| formula | case | theory | remark | result |
|---|---|---|---|---|
| Ge3≡Ge• dangling bond near the SiO2/Ge(001) interface | 1.1 Å into the Ge from interface 2, total charge 0, reaction: Ge-H → bare Ge + H in a nearby bond | HSE06 | one path at one site in one model; not checked against measurements | forward barrier 1.98 eV |
| regular Si-O bond near the SiO2/Si(001) interface | 0.5 Å into the Si from interface 1, total charge 0, reaction: Si-O + H2O → Si-OH + H-O | HISS | one path at one site in one model; not checked against measurements | forward barrier 1.66 eV; reverse barrier 0.80 eV; reaction energy (final less initial state) 0.86 eV |
| a Ge dangling bond (backed by two Si and one Ge) near the interface of SiO2 on relaxed Si0.5Ge0.5(001) | 1.4 Å into the Si0.5Ge0.5 from interface 1, total charge 0, reaction: Ge• + HF → Ge-F + H | LC-ωPBE | one path at one site in one model; the released atom ends up bonded, not free; not checked against measurements | forward barrier 1.93 eV; reverse barrier 1.39 eV; reaction energy (final less initial state) 0.54 eV |
| an O vacancy near the interface of Al2O3 on Al0.25Ga0.75N(0001) | 2.9 Å into the amorphous Al2O3 from interface 2, the N face, (000-1), of Al0.25Ga0.75N against Al2O3, total charge +1, reaction: H in the O vacancy → the vacancy + H on a nearby anion | HISS | one path at one site in one model; not checked against measurements | forward barrier 2.64 eV; reverse barrier 0.60 eV; reaction energy (final less initial state) 2.04 eV |